First-principles data

Bi2Co3Cu3In2 in Pmm2
functional: PET-OMat-S (machine-learned potential)
wavenumber of the lowest-lying optical phonon at the Brillouin zone centre (negative if imaginary): 12.22 1/cm

AsW in I41md
functional: rev-vdW-DF2
wavenumber of the lowest-lying optical phonon at the Brillouin zone centre (negative if imaginary): 98.78 1/cm

ordered PbZr0.5Ti0.5O3 in R3m
functional: GGA-PBE
wavenumber of the lowest-lying optical phonon at the Brillouin zone centre (negative if imaginary): -45.74 1/cm

cubic perovskite O3SrTi, [111] axis strained uniaxially by +0.8%
functional: PBE+U
wavenumber of the lowest-lying optical phonon at the Brillouin zone centre (negative if imaginary): 101.7 1/cm

ordered Ga0.25Al0.75N in P-43m, under 12 GPa
functional: CHGNet 0.3.0 (machine-learned potential)
wavenumber of the lowest-lying optical phonon at the Brillouin zone centre (negative if imaginary): 210.2 1/cm

ordered ZnS0.5Se0.5 in P3m1
functional: GGA-PBEsol
wavenumber of the lowest-lying optical phonon at the Brillouin zone centre (negative if imaginary): 30.52 1/cm
average ε_∞: 6.707
zero-frequency electronic refractive index (directional average): 2.590

Ag9InSn2 in P-6m2
functional: PET-OMat-S (machine-learned potential)
wavenumber of the lowest-lying optical phonon at the Brillouin zone centre (negative if imaginary): 10.26 1/cm

fluorite-type H2Ti, [111] axis strained uniaxially by -1.2%
functional: r²SCAN
wavenumber of the lowest-lying optical phonon at the Brillouin zone centre (negative if imaginary): 1079 1/cm

Ge2Hf3 in P4/mbm
functional: GGA-PBE
wavenumber of the lowest-lying optical phonon at the Brillouin zone centre (negative if imaginary): 90.75 1/cm

ordered In0.5Ga0.5As in P3m1, under biaxial strain of -1% in the (0001) plane
functional: GGA-PBE
wavenumber of the lowest-lying optical phonon at the Brillouin zone centre (negative if imaginary): 44.21 1/cm

β-N4Sn3
functional: GGA-PBEsol
wavenumber of the lowest-lying optical phonon at the Brillouin zone centre (negative if imaginary): 32.17 1/cm

AsGa, [110]–[001] shear strain: +4.5%
functional: DFT-LDA
wavenumber of the lowest-lying optical phonon at the Brillouin zone centre (negative if imaginary): 266.3 1/cm

Ga2S3 in R-3c
functional: GGA-PBEsol
wavenumber of the lowest-lying optical phonon at the Brillouin zone centre (negative if imaginary): 72.43 1/cm

SiC in P3m1
functional: PET-OMat-S (machine-learned potential)
wavenumber of the lowest-lying optical phonon at the Brillouin zone centre (negative if imaginary): 165.7 1/cm

AgAu2CuSn2 in Cmcm
functional: PET-OMat-S (machine-learned potential)
wavenumber of the lowest-lying optical phonon at the Brillouin zone centre (negative if imaginary): 22.96 1/cm

CaO3Os in I4/mcm
functional: SevenNet-l3i5 (machine-learned potential)
wavenumber of the lowest-lying optical phonon at the Brillouin zone centre (negative if imaginary): -139.6 1/cm